First-principles data

compound & space group & system & theory & remark & result \\
\hline
TaCa2K3O6 & C2/m & - & r²SCAN+U, scaled to measurement & - & Mn²⁺ emission energy (r2SCAN+U) 1.91 eV \\
InTe-II & - & (311) face & r²SCAN+rVV10 & - & γ_surf 0.44 J/m2 \\
La3Si & P42/n & (201) surface & PBEsol & - & vacuum work function 2.79 eV \\
In4Cu3AgTe8 & P1 & - & r²SCAN+rVV10 & - & elongation of the equilibrium crystal shape 1.13; surface area fraction of the dominant form on the equilibrium crystal shape 16 %; sphericity of the equilibrium crystal shape 0.924 \\
Li4As2O7 & P-1 & - & HSE06 & - & calculated E_g 6.05 eV \\
Ca2Ni7P4 & Pmn21 & - & r²SCAN+rVV10 & - & compression modulus 146 GPa \\
Mg2Na3F7 & I4/mmm & (110) face & r²SCAN+rVV10 & perhaps lowered by a distortion & γ_surf 0.66 J/m2 \\
Zr2KTe6 & Immm & - & r²SCAN+rVV10 & - & compression modulus 38 GPa \\